Calculated properties

| Compound | System | Functional | Remark | Result |
|---|---|---|---|---|
| amorphous SiO₂ with 4.1 OH/nm² | reaction O-H* + AlHMe2 → O-AlHMe* + CH4 (AlHMe2 = hydridodimethylaluminium) at a full inhibitor layer of (dimethylamino)trimethylsilane (bound by SiMe3(NMe2) + H* → SiC3H9* + C2H7N; 2.8 per nm²), A = 1.45 nm², P = 10 Pa | transition-state theory on HSE06-D3(BJ)//r2SCAN+rVV10 | not checked against measurements; one patch of a glass that a learned potential made; the slab has a lower form; with estimated vibrations | Arrhenius activation energy of the reaction from the adsorbed state (250 °C) 0.90 eV; log10 of the rate constant of the reaction from the adsorbed state in s⁻¹ (250 °C) 4.6; log10 of the reverse rate constant in s⁻¹ (250 °C) -8.3; log10 of the reaction probability per collision (250 °C) -8.6 |
| pristine TiN(100) | reaction Mo(CO)6 → Mo(CO)5* + CO* at a full inhibitor layer of 1,3-dimethylimidazol-2-ylidene (bound by IMe → C5H7N2* + ½ H2; 3.4 per nm²), slab cell with a surface area of 1.78 nm² | r2SCAN+rVV10 | an unconfirmed saddle; its electronic state is in doubt | reacting Mo-C distance at the transition state 3.07 Å; reacting Mo-Ti distance at the transition state 6.36 Å; reacting C-Ti distance at the transition state 3.39 Å |